## a-HfO₂ with an OH site density of 6.7 sites/nm², reaction [C6H6N]* + HfI4 → I* + [C6H6N]HfI3 at a full inhibitor layer of aniline (bound by aniline + OH* → C6H6N* + H2O; 4.2 per nm²), less one molecule per cell,, 1.19 nm² cell, gas at 10 Pa
transition-state theory on rev-vdW-DF2//r2SCAN+rVV10 results
remark: not checked against measurements; from a constrained structure, not a true saddle; in the adsorbed product the ligand only bridges to the surface; one patch of a glass that a learned potential made; the constraint may raise the top; with estimated vibrations
log10 of the net rate per site in s⁻¹ at 150 °C, for this reaction in the absence of competing ones: -6.8
log10 of the net rate per site in s⁻¹ at 250 °C, for this reaction in the absence of competing ones: -5.9
log10 of the net rate per site in s⁻¹ at 350 °C, for this reaction in the absence of competing ones: -5.2

## gas-phase dissociative ionization e⁻ + AlH2(SiMe3) → AlH2 + SiMe3⁺ + 2 e⁻
PBE0-D3(BJ)//ωB97X-D3(BJ) results
remark: not checked against measurements
thermochemical reaction threshold ΔE(0 K): 9.03 eV

## C11b MoSi2(110) / CsCl-type IrAl(110) junction, listed from the bottom up, matched at 8:11 surface cells, strained by up to 2%, each crystal's close-packed rows turned from the last one's by 13°
r2SCAN + Landauer transport results
remark: this method missed its lab check on sharp joins of pure metals; an idealized interface; sensitive to the cell, as the crystal has few channels
RA product: 23.6 fΩ m²
mode-averaged reflection probability of electrons injected from the bottom MoSi₂ electrode: 69.1 %
⟨R⟩ from the top IrAl side: 89.5 %
ballistic Landauer conductance per unit area: 0.03358 ×10¹⁵ S/m²

## electron-induced fragmentation of a free Al(O₂CH)₂ molecule into Al(O₂CH) + O₂CH⁺ + 2e⁻ with the ion in a rearranged structure
ωB97M-V//ωB97X-D3(BJ) results
remark: not checked against measurements
thermochemical reaction threshold ΔE(0 K): 11.15 eV

## the reaction CH3N(CH2)CH3* → CH3N(CH2)CH2* + H* on Al-terminated RuAl(100)
RPBE//rev-vdW-DF2 results
remark: not checked against measurements
reaction energy for separately adsorbed reactants and products: 0.14 eV

## Si (Fd-3m), Lomer edge dislocation with an Co interstitial, Burgers vector 1/2⟨110⟩, line along ⟨110⟩, glide plane (001), core structure: 5/7 ring, one defect per 15.4 Å of line
HSE06 on r2SCAN geometries results
remark: the same calculation in r2SCAN missed its lab check; the crystal between the cell's cores is strongly sheared
Eb to the dislocation (Eb > 0 attractive), EF − E_VBM = 0.23 eV: 0.21 eV
Eb to the dislocation (Eb > 0 attractive), EF − E_VBM = 0.93 eV: 0.31 eV

## gaseous IrF3
ωB97M(2)//PBE0-D3(BJ) results
EBS − ET (broken-symmetry singlet vs triplet): 34.2 kJ/mol

## amorphous In-Ga-Zn oxide (In:Ga:Zn = 10:1:1), O atom (bonded to 3 In; 3.32 Å from the defect) at an O vacancy holding one H (charge -1; as H on metal; the missing O was bonded to 4 In; nearest metals In at 1.7 Å, In at 1.9 Å, In at 2.2 Å, In at 3.1 Å and In at 3.7 Å)
LAK on r2SCAN geometries results
remark: such values missed their lab check; a learned potential made the glass; it may ionize in a larger cell; metals trap two of the electrons, and in HSE06 such forms are almost never as stable as charge +1
oxygen-17 quadrupolar coupling C_Q: 4.56 MHz

## bond scission in adsorbed CCCC to give 2 C2* on Rh(111)
harmonic transition-state theory on rev-vdW-DF2 results
remark: this method missed its lab check on barriers
200 °C forward rate constant, log10(k/s⁻¹): -3.3
300 °C forward rate constant, log10(k/s⁻¹): -0.5
400 °C forward rate constant, log10(k/s⁻¹): 1.5
log10(k_rev/s⁻¹) at 300 °C, per site at unit coverages: 1.1

## 4H-SiC, P_C-Cᵢ complex, 4H polytype, charge -1, on the C site with 4 Si at 1.88 to 1.90 Å
r2SCAN results
atoms-in-molecules (AIM) charge of one silicon atom 2.6 Å from the defect's center: 2.74 e
atoms-in-molecules (AIM) charge of one silicon atom 3.1 Å from the defect's center: 2.67 e
atoms-in-molecules (AIM) charge of one silicon atom 3.2 Å from the defect's center: 2.67 e
atoms-in-molecules (AIM) charge of one carbon atom 3.5 Å from the defect's center: -2.76 e
atoms-in-molecules (AIM) charge of one silicon atom 3.7 Å from the defect's center: 2.75 e
atoms-in-molecules (AIM) charge of one carbon atom 3.7 Å from the defect's center: -2.72 e

## bare Mo(110), reaction MoO2Cl2 → MoO2Cl* + Cl* at a full inhibitor layer of 3-hexyne (bound by hexyne → C6H9* + ½ H2; 3.3 per nm²), less one molecule per cell,, 1.54 nm² cell, gas at 10 Pa
transition-state theory on optB88-vdW//r2SCAN+rVV10 results
remark: not checked against measurements; an unconfirmed saddle; other bonds change too; with estimated vibrations
log kb (base 10, backward reaction, s⁻¹) at 400 °C: 9.3

## sodium–thallium neutral-atom pair in isolation, lowest electronic state found
scalar-relativistic r2SCAN results
E(HOMO) at a distance of 0.6 Å: -6.90 eV
E(HOMO) at a distance of 0.7 Å: -5.60 eV
E(HOMO) at a distance of 0.8 Å: -4.94 eV
E(HOMO) at a distance of 0.9 Å: -4.40 eV
E(HOMO) at a distance of 1 Å: -4.58 eV
E(HOMO) at a distance of 1.1 Å: -4.54 eV

## gas-phase dissociation CuH(acac) → CuH + acac, acac: acetylacetonato
ωB97M-V//ωB97X-D3(BJ) results
remark: not checked against measurements
D_0: 2.52 eV

## the reaction Ni(CH3CH(CH3)NCHCNCH(CH3)CH3)* → Ni* + CH3CH(CH3)NCHCNCH(CH3)CH3* on Si-terminated NiSi2(111)
harmonic transition-state theory on rev-vdW-DF2 results
remark: this method missed its lab check on barriers; no saddle, as the path falls straight to the products
200 °C forward rate constant, log10(k/s⁻¹): 6.9
300 °C forward rate constant, log10(k/s⁻¹): 7.8
400 °C forward rate constant, log10(k/s⁻¹): 8.4
log10(k_rev/s⁻¹) at 300 °C, per site at unit coverages: 5.8

## Ca-substituted Pbca Hf₀.₅Zr₀.₅O₂ (antipolar orthorhombic), Ca/(all cations) = 3.12%, compensating O vacancy site fraction = 1.56%, clamped to the polar phase's (001) plane at +2% biaxial strain, in its own lowest orientation, one quasi-random Zr16Hf15CaO63 cell
HSE06 on r2SCAN+rVV10 geometries results
remark: not checked against measurements
energy relative to the polar orthorhombic Pca2_1 film: -17.1 meV per formula unit

## hydroxylated rutile SnO2(110), with 4.7 terminal OH and 4.7 bridging OH per nm², butanethiol adsorbed, 1.29 nm² cell
transition-state theory on HSE06-D3(BJ)//r2SCAN+rVV10 results
remark: not checked against measurements; sensitive to the slab's thickness
Arrhenius activation energy of molecular desorption at 250 °C: 0.60 eV
log10 of the first-order rate constant for molecular desorption in s⁻¹ at 150 °C: 9.9
log10 of the first-order rate constant for molecular desorption in s⁻¹ at 250 °C: 11.3
log10 of the first-order rate constant for molecular desorption in s⁻¹ at 350 °C: 12.2
log10 of the first-order rate constant for molecular desorption in s⁻¹ at 450 °C: 12.9